{"formula": "PtVSi", "sg": "F-43m", "case": "(110)-oriented surface, 8.1 Å thick", "xc": "PBEsol", "surface energy γ [J m-2]": 1.94}
{"formula": "beta-magnesium silicide", "case": "(110)-oriented surface, 4.5 Å thick", "xc": "r2SCAN+D3(BJ)", "remark": "doubtful: it includes the strain energy of another functional's geometry", "surface energy γ [J m-2]": 0.96}
{"formula": "Al2TaTi", "sg": "Pmmm", "case": "(110)-oriented surface, 6.9 Å thick", "xc": "PBE", "remark": "doubtful: it includes the strain energy of another functional's geometry", "surface energy γ [J m-2]": 1.85}
{"formula": "CoFe2Mn", "sg": "Imm2", "case": "(010)-oriented surface, 6.0 Å thick", "xc": "r2SCAN", "remark": "doubtful: it includes the strain energy of another functional's geometry", "surface energy γ [J m-2]": 2.25}
{"formula": "ordered Sn0.5Si0.5O2", "sg": "P21", "case": "(100)-oriented surface, 4.6 Å thick", "xc": "MACE-MPA-0 (machine-learned potential)", "surface energy γ [J m-2]": 0.36}
{"formula": "α-TiO", "sg": "C2/m", "case": "(100) surface, 14.1 Å film", "xc": "CHGNet 0.3.0 (machine-learned potential)", "surface energy γ [J m-2]": 0.73}
{"formula": "GaPt", "sg": "P213", "case": "(110)-oriented surface, 6.9 Å thick", "xc": "MACE-MPA-0 (machine-learned potential)", "surface energy γ [J m-2]": 0.96}
{"formula": "orthorhombic platinum silicide", "sg": "Pnma", "case": "(001)-oriented surface, 12.0 Å thick", "xc": "PBE", "surface energy γ [J m-2]": 1.44}